Calculated properties

Task: estimate the RPBE at r2SCAN's lattice result for the B–Li complex (B(Si)–Li(i)) in quartz (SiO2) (P3221) (charge 0, C1 but nearly C2 symmetry, local vibrational mode: the 3rd highest of 4, in a phonon gap) (remark: its lab check passed, but had no case like this).
Answer: harmonic frequency ω 916 cm^-1

Q: What does r2SCAN give for an O atom (bonded to 3 In and 1 Ga; 3.11 Å from the defect) at interstitial H (charge +1; as a hydroxyl; nearest metals In at 2.4 Å, In at 2.6 Å, Ga at 2.9 Å, In at 3.0 Å and Ga at 3.1 Å) in amorphous InGaZnO4 (remark: such values missed their lab check; a learned potential made the glass)?
A: The oxygen-17 quadrupolar coupling C_Q is 1.94 MHz and the quadrupolar asymmetry is 0.45.

Task: estimate the transition-state theory on rev-vdW-DF2//r2SCAN+rVV10 result for the reaction [C6H5S]* + HfCl4 → Cl* + [C6H5S]HfCl3 at a full inhibitor layer of benzenethiol (bound by PhSH + OH* → C6H5S* + H2O; 4.2 per nm²), less one molecule per cell, on non-crystalline HfO2 with 6.7 surface OH groups per square nanometer (supercell area 1.19 nm², p_gas = 10 Pa) (remark: not checked against measurements; from a constrained structure, not a true saddle; one patch of a glass that a learned potential made; the products lie above the transition state; with estimated vibrations).
Answer: Arrhenius Ea of the reaction from the adsorbed state at 250 °C 0.44 eV, log10 of the rate constant from the adsorbed state in s⁻¹ at 250 °C 8.9 and log10 of the reactive sticking coefficient at 250 °C -1.3

Q: What does r2SCAN on r2SCAN+rVV10 geometries give for an F atom (in C2H6FSi; bonded to Si, and to Ru of the surface) of reacted SiMe3F (split into C2H6FSi (on Ru) and CH3 (on Ru)) on pristine Ru(0001) (adsorbate coverage of 0.99 per nm²) (remark: other products may be lower)?
A: The ground-state Bader charge of F is -0.85 e, the q_Bader(F) with the core hole (hole charge included) is -0.11 e and the Bader electrons gained by the adsorbate upon core-hole creation (overestimates the charge transfer) is 0.55.